First-principles data

Crystal & Symmetry & Case & Theory & Remark & ΔH$_{f}$ [eV per atom] \\
\hline
rhombohedral Hf$_{2}$NZn & R$\bar{3}$m & - & r2SCAN & - & -1.10 \\
tetragonal CuIr$_{2}$Zr & P4/mmm & - & MS-PBEl & doubtful: it includes the strain energy of another functional's geometry & -0.54 \\
orthorhombic CoIrW$_{2}$ & Pmma & superlattice with a 2 + 2 repeat & r2SCAN & - & -0.01 \\
cubic AlTe & Fm$\bar{3}$m & - & RPA@r2SCAN & - & -0.31 \\
trigonal AlAuS$_{2}$ & P3m1 & - & PBEsol & - & -0.60 \\
orthorhombic Ca$_{2}$CdPt$_{2}$ & Immm & - & r2SCAN & - & -0.89 \\
tetragonal PdTaV & P4mm & superlattice with a 1 + 1 repeat & r2SCAN & - & -0.21 \\
tetragonal ordered InSe$_{0.5}$S$_{0.5}$ & P4/mmm & superlattice with a 3 + 3 repeat & MACE-MPA-0 (machine-learned potential) & - & -0.41 \\
tetragonal F$_{2}$MnO & P4/mmm & - & PBEsol & - & -1.94 \\
orthorhombic N$_{3}$TaZn$_{2}$ & Cmc2$_{1}$ & - & PET-OMAD-S (machine-learned potential) & - & -0.61 \\
rhombohedral Mo$_{3}$Sn$_{2}$V$_{3}$ & R32 & superlattice with a 1 + 1 repeat & r2SCAN & - & -0.11 \\
tetragonal BaCoFeP$_{2}$ & I$\bar{4}$m2 & - & HSE06 & - & -0.54 \\